Computed values

* Cs3RbCa2F9 [P-3m1]: r2SCAN meta-GGA avg. Bader charge (Cs) 0.92 e, avg. Bader charge (Rb) 0.90 e, avg. Bader charge (Ca) 1.66 e, avg. Bader charge (F) -0.78 e
* tetragonal Y2Ni3CuP4 [P-4m2, tetragonal]: r2SCAN meta-GGA ε2 at 0.5 eV excluding the intraband (Drude) term 46, ε2 at 0.75 eV excluding the intraband (Drude) term 44, ε2 at 1 eV excluding the intraband (Drude) term 32, ε2 at 1.25 eV excluding the intraband (Drude) term 20, ε2 at 1.5 eV excluding the intraband (Drude) term 17, ε2 at 2 eV excluding the intraband (Drude) term 18
* orthorhombic Ca2NiZn [Amm2, orthorhombic]: r2SCAN meta-GGA ε2 at 3 eV excluding the intraband (Drude) term 7.9, ε2 at 5 eV excluding the intraband (Drude) term 2.7
* cubic CaYPdAg [F-43m, cubic]: r2SCAN meta-GGA second-order elastic constant C11 103 GPa, second-order elastic constant C12 50.8 GPa, second-order elastic constant C44 26.3 GPa
* orthorhombic CaPt5Sb2 [Immm, orthorhombic]: r2SCAN meta-GGA hyperbolic window width 0.00 eV, mean imaginary dielectric constant ε₂ due to interband transitions at wavelengths of 800 to 2500 nm 38
* tetragonal Ba2BiCu3O6 [P4/mmm, tetragonal]: r2SCAN meta-GGA Cu–O nearest-neighbor distance 1.79 Å, Bi–O nearest-neighbor distance 2.49 Å, Ba–O nearest-neighbor distance 2.79 Å
* triclinic TmWO4Br [P-1, triclinic]: r2SCAN meta-GGA electron effective mass m* 1.80 mₑ
* cubic Ag2TaSbO6 [Fm-3m, cubic]: r2SCAN meta-GGA average volume per atom 12.2 Å3/atom
* rhombohedral KBe2MoF8 [R-3, rhombohedral]: r²SCAN+U heat of formation -3.22 eV/atom
* trigonal LiPu2Br6 [P-31m, trigonal]: r²SCAN+rVV10 Li–Br nearest-neighbor distance 2.80 Å, Pu–Br nearest-neighbor distance 2.94 Å
* monoclinic Ra2SrPuO6 [P21/c, monoclinic]: r²SCAN+U max. atomic-sphere spin moment ms 2.14 μ_B, relative energy of the lowest-lying non-altermagnetic spin structure (lowest altermagnet taken as zero) -1.9 meV per magnetic atom
* rhombohedral Ba9Sc2Si6O24 [R-3, rhombohedral]: r²SCAN shifted to the HSE06 gap n(0) 1.78, ε∞ 3.16, refractive index at a wavelength of 589 nm 1.80, Δn (long-wavelength limit) 0.010, birefringence at 589 nm 0.011, νd 54
* hexagonal Ce2PdSi3 [P6/mmm, hexagonal]: r2SCAN meta-GGA cerium 5d density of states at the Fermi energy per eV per cerium atom 0.49, cerium 4f density of states at the Fermi energy per eV per cerium atom 1.19, palladium 4d density of states at the Fermi energy per eV per palladium atom 0.11, silicon 3p density of states at the Fermi energy per eV per silicon atom 0.098
* rhombohedral Li8OBr3Cl3 [R-3m, rhombohedral]: r2SCAN meta-GGA Li–O nearest-neighbor distance 1.94 Å, Li–Cl nearest-neighbor distance 2.51 Å, Li–Br nearest-neighbor distance 2.65 Å
* orthorhombic KNiBr3 [Pnma, orthorhombic]: r²SCAN+U+rVV10 conduction-band density-of-states effective mass 13 mₑ, effective density of states for electrons at room temperature 1.2e+21 cm^-3, CB1–CB2 separation within the CBM spin channel 0.00 eV, mh* 2.1 mₑ, hole density-of-states effective mass 4.2 mₑ, effective density of states in the valence band at room temperature 2.2e+20 cm^-3
* cubic V2WCr [Fm-3m, cubic]: r2SCAN meta-GGA ε2 at 0.5 eV excluding the intraband (Drude) term 65, ε2 at 0.75 eV excluding the intraband (Drude) term 52, ε2 at 1 eV excluding the intraband (Drude) term 57, ε2 at 1.25 eV excluding the intraband (Drude) term 42, ε2 at 1.5 eV excluding the intraband (Drude) term 28, ε2 at 2 eV excluding the intraband (Drude) term 29
* orthorhombic Sr3GeS4 [Pmm2, orthorhombic]: r²SCAN+rVV10 shear elastic modulus 30.0 GPa, modulus of elasticity in tension 75.1 GPa, Poisson's ratio 0.25, crystal density 3.72 g/cm³, bulk modulus under hydrostatic loading 50.9 GPa, universal elastic anisotropy index 0.98
* rhombohedral Sc2MgAu4Ga [R-3m, rhombohedral]: r2SCAN meta-GGA second-order elastic constant C11 153 GPa, second-order elastic constant C12 106 GPa, second-order elastic constant C13 80.7 GPa, second-order elastic constant C33 166 GPa, second-order elastic constant C44 9.4 GPa, second-order elastic constant C14 -3.7 GPa
* Ba6Nb5S17 [P1]: r²SCAN+rVV10 average volume of barium atoms by Bader partitioning 26.5 Å3, average volume of niobium atoms by Bader partitioning 12.4 Å3, average volume of sulfur atoms by Bader partitioning 27.3 Å3
* tetragonal LaPt2InSi [P4/nmm, tetragonal]: r2SCAN meta-GGA average volume per atom 20.3 Å3/atom
* tetragonal Ca2Pt5Si2 [P4/mmm, tetragonal]: r2SCAN meta-GGA average volume of calcium atoms by Bader partitioning 11.6 Å3, average volume of platinum atoms by Bader partitioning 21.4 Å3, average volume of silicon atoms by Bader partitioning 11.9 Å3
* tetragonal Cs4TlI5 [I4, tetragonal]: r²SCAN+rVV10 avg. Bader charge (Cs) 0.81 e, avg. Bader charge (Tl) 0.61 e, avg. Bader charge (I) -0.77 e
* monoclinic InSn2 [C2/m, monoclinic]: r2SCAN meta-GGA plasma energy 9.70 eV, root mean square (RMS) electron velocity on the Fermi surface 14.0 ×10⁵ m/s, ρ0 × λ 7.59 ×10⁻¹⁶ Ω m², ħω_p,min 8.99 eV, maximum Drude plasma frequency 10.39 eV, ρλ product along the best axis 6.57 ×10⁻¹⁶ Ω m²
* LaSbSe [Imm2]: r²SCAN+rVV10 D(EF) with spin-orbit interaction 0.06 per eV per atom